First-principles data

GaPd2S3 (space group Cm, no. 8) / r²SCAN / density of states within about 0.4 eV of the Fermi level: 0.300 states/eV per atom
Ca2Pt3NiGe4 (space group C222), Pb substituting for Ge (site 2 of 3), 1 in 12 / PBEsol / density of states within about 0.4 eV of the Fermi level: 0.523 states/eV per atom
CuAuSn (space group I4/mmm) / r²SCAN / density of states within about 0.4 eV of the Fermi level: 0.286 states/eV per atom
OSc4Zr (space group P-1, no. 2), neutral helium at an interstitial site (He(i)), 36-site supercell / HSE12 / density of states within about 0.4 eV of the Fermi level: 0.604 states/eV per atom
S8Sn2TaZr (space group P2/m, no. 10) / SG4 / density of states within about 0.4 eV of the Fermi level: 0.242 states/eV per atom
Al6Cu2IrRu3 (space group P4/mmm, no. 123), neutral oxygen at an interstitial site (O(i)), 48-site supercell / BEEF-vdW / density of states within about 0.4 eV of the Fermi level: 0.480 states/eV per atom
AgLa8Rh5 (space group I-4, no. 82) / PBEsol / density of states within about 0.4 eV of the Fermi level: 0.627 states/eV per atom
As3PS3Y8 (space group R-3m, no. 166), neutral interstitial phosphorus (P(i)), 30-site supercell / LDA / density of states within about 0.4 eV of the Fermi level: 0.332 states/eV per atom
B3C5Hf8 (space group I4/mmm, no. 139) / PBEsol / density of states within about 0.4 eV of the Fermi level: 0.316 states/eV per atom
Au3La2Zn6 (space group P31m, no. 157), neutral gold on the zinc site (AuZn) (8-fold site), 33-site supercell / HSE06 / density of states within about 0.4 eV of the Fermi level: 0.486 states/eV per atom
TaPd9Ga2 (space group P4/mmm), neutral Pd-on-Ta antisite, 48-atom cell / PBEsol / density of states within about 0.4 eV of the Fermi level: 0.656 states/eV per atom
Ga2In4LaPd (space group P4/mmm, no. 123) / HSE06 / density of states within about 0.4 eV of the Fermi level: 0.246 states/eV per atom
Au2Pd5Sb (space group C2/m, no. 12), neutral oxygen at an interstitial site (O(i)), 32-site supercell / HSE12s / density of states within about 0.4 eV of the Fermi level: 0.291 states/eV per atom
GaPt12Y3 (space group P4/mmm, no. 123), neutral vacancy on the platinum sublattice (VPt) (site 1 of 5), 32-site supercell / optPBE-vdW / density of states within about 0.4 eV of the Fermi level: 0.608 states/eV per atom
ordered Hf3Te0.75S0.25 (space group P1, no. 1) / r²SCAN / density of states within about 0.4 eV of the Fermi level: 0.610 states/eV per atom / energy of mixing from Hf3Te and Hf3S in the I-4 structure: 19.66 meV/atom
C5NbSi4 (space group P3m1, no. 156), neutral vacancy on the silicon sublattice (VSi) (site 4 of 4), 70-site supercell / r²SCAN / density of states within about 0.4 eV of the Fermi level: 0.280 states/eV per atom
Ba4In2O (space group P2_1/m, no. 11), neutral nitrogen at an interstitial site (N(i)), 28-site supercell / r²SCAN / density of states within about 0.4 eV of the Fermi level: 0.642 states/eV per atom
Pt3AgO6 (space group Cmmm) / PBEsol (remark: doubtful) / density of states within about 0.4 eV of the Fermi level: 0.364 states/eV per atom
AuBi2Sb (space group R-3m, no. 166) / PBEsol / density of states within about 0.4 eV of the Fermi level: 0.460 states/eV per atom
Ga3Y5 (space group C2/m, no. 12), neutral vacancy on the yttrium sublattice (VY) (site 3 of 4), 32-site supercell / PBEsol / density of states within about 0.4 eV of the Fermi level: 1.029 states/eV per atom
L12 Ir3Ta (space group Pm-3m, no. 221) / vdW-DF / density of states within about 0.4 eV of the Fermi level: 0.417 states/eV per atom
AlB2-type BaGa2 / r2SCAN+SOC / density of states within about 0.4 eV of the Fermi level: 0.520 states/eV per atom
Ca3Zn4 (space group Immm, no. 71) / LDA (VWN) / density of states within about 0.4 eV of the Fermi level: 0.701 states/eV per atom
NbGeTe4, neutral Ge vacancy in a sheet, 36-atom cell / HISS / density of states within about 0.4 eV of the Fermi level: 0.253 states/eV per atom